At the r2SCAN level, the (010) surface of Rb3Tl3Bi2 (space group Cmcm) (remark: on (010), next to Tl) shows a r2SCAN dissociative adsorption energy of H2 (adjacent fragments) of 0.56 eV.

According to r2SCAN, cubic Y4C3 (space group Pm-3m, cubic) (spin-paired calculation) has an average volume per atom of 18.6 Å3/atom.

At the PET-MAD level, a (010)-oriented orthorhombic K2MnP2 surface (space group Ibam, orthorhombic) shows a MLIP molecular adsorption energy of N2 (MLIP-relaxed structures) of -0.14 eV.

According to r2SCAN, a carbon interstitial (C_i) in cubic WMo3 (space group Fm-3m, cubic) has a relaxation volume of one C interstitial of 8.7 Å³ and a difference in total cell magnetic moment (with minus without one interstitial C atom) of 0.00 μ_B.

At the r2SCAN level, Ca4V2O9 (space group P-3c1) shows an E_f of -2.98 eV atom⁻¹.

According to r²SCANh, triclinic Ag16Cd8RhSi7O32 (space group P1, triclinic) has a calculated band gap of 1.21 eV.

At the r²SCAN+rVV10 level, cubic YRuGa3 (space group Pm-3m, cubic) shows an average volume per atom of 17.2 Å3/atom.

According to HSE06, orthorhombic Ti2VO4 (space group Fdd2, orthorhombic) has a net magnetization of 0.14 μB/atom.

According to r²SCAN+rVV10, monoclinic In24OsAs7Te24 (space group Cm, monoclinic) has an E_f of -0.30 eV atom⁻¹.

At the r²SCAN+rVV10 level, monoclinic Na15Ba12PtAs16 (space group Cm, monoclinic) shows a shear modulus G of 24 GPa and a Young modulus of 59 GPa.

At the r2SCAN level, the (331) surface of MgRh2Ge (space group Fm-3m) shows an E_vac − EF of 4.15 eV.

According to r²SCAN+rVV10, a (0001)-oriented rhombohedral CaSnSe2 surface (space group R-3m, rhombohedral) has a VBM depth below vacuum of 4.48 eV.

According to HSE06, triclinic AgZn3GaS5 (space group P1, triclinic) has a calculated band gap of 2.86 eV.

At the r²SCAN+rVV10 level, tetragonal GaBi (space group P4/nmm, tetragonal) shows a calculated band gap of 0.00 eV.

According to r²SCAN+D4, trigonal Ge2As2Te5 (space group P-3m1, trigonal) has a shear modulus G of 27 GPa and a Young modulus of 66 GPa.

According to r2SCAN, a (0001)-oriented trigonal ZnAl2 surface (space group P-3m1, trigonal) (remark: on the Al side of (0001), nearest to Al) has a dissociative adsorption barrier of gas-phase CO2 (r2SCAN) of 0.402 eV.

At the GW (G0W0@r²SCAN) level, α-P4S5 (start: r²SCAN) shows a calculated band gap of 3.78 eV.

According to r2SCAN, tetragonal Sr2MgTeO6 (space group I4/m, tetragonal) has an E_f of -2.57 eV atom⁻¹.

According to at 0 K, r²SCAN, Li8TaNb7O24 (space group R3) has a largest clamped electro-optic coefficient of 26.83 pm/V, a largest n³r at constant strain of 281.0 pm/V and a largest clamped electro-optic figure of merit n³r/ε with ε along the field of 10.70 pm/V.

According to r2SCAN, a neutral nitrogen monovacancy (V_N) in orthorhombic Tm3ZnN (space group Pnma, orthorhombic) (N-rich limit) has a defect formation enthalpy ΔHf of 4.84 eV.

According to r²SCAN+rVV10, tetragonal La5PdSe4 (space group I4/mmm, tetragonal) has a calculated band gap of 0.00 eV.

At the r2SCAN level, orthorhombic Ba2Ta2O7 (space group Imma, orthorhombic) shows an E_f of -3.25 eV atom⁻¹.

According to r2SCAN, a (01-11)-oriented rhombohedral Ca3CoScO6 surface (space group R-3c, rhombohedral) (spin-paired calculation) (remark: may be polar) has an E_surf of 1.69 J/m2.

According to r2SCAN, orthorhombic CoIr2 (space group Immm, orthorhombic) has an E_f of 0.05 eV atom⁻¹.